Calculated properties

ZnCo3Fe8O16 (P-4m2) was studied in r2SCAN+U, where its formation enthalpy equals -1.62 eV/atom.

NiRhO4 (P2/m) was studied in r2SCAN+U, where its formation enthalpy equals -0.85 eV/atom.

Within DFT (r2SCAN), BiCd2O2(AsO4) (Cmc21) is found to have a formation enthalpy of -1.41 eV/atom.

Within DFT (r2SCAN), Sc3CrS6 (R-3) is found to have a formation enthalpy of -1.86 eV/atom.

Within DFT (r2SCAN), BaPt3Ga5 (Cmcm) is found to have a formation enthalpy of -0.73 eV/atom.

Within r2SCAN+U+rVV10, CsFe2SnBr8 (P1) is found to have a formation enthalpy of -0.97 eV/atom.

CaCo3Si2 (Imma) was studied in DFT (r2SCAN), where its formation enthalpy equals -0.40 eV/atom.

Within DFT (r2SCAN), Sr4Zn3Ga (Pmm2) is found to have a formation enthalpy of -0.26 eV/atom.

Within DFT (r2SCAN), half-Heusler HfIrAs is found to have a formation enthalpy of -1.00 eV/atom.

Y3AgZn8 (R3m) was studied in DFT (r2SCAN), where its formation enthalpy equals -0.32 eV/atom.

Within DFT (r2SCAN), Mg5In4 (P63/mcm) is found to have a formation enthalpy of -0.08 eV/atom.

Within r2SCAN+rVV10, SrAu2Br8 (I422) is found to have a formation enthalpy of -0.77 eV/atom.

NaCu2HfCl8 (P-1) was studied in r2SCAN+U+rVV10, where its formation enthalpy equals -1.50 eV/atom.

Mn14FeCo (P4/mmm) was studied in DFT (r2SCAN), where its formation enthalpy equals 0.02 eV/atom.

CaB2O4 (P63) was studied in DFT (r2SCAN), where its formation enthalpy equals -2.90 eV/atom. In experiments on CaB2O4 (Pbcn), the formation enthalpy is -2077 kJ/mol (298 K).

TiCrRuGa (F-43m) was studied in DFT (r2SCAN), where its formation enthalpy equals -0.53 eV/atom.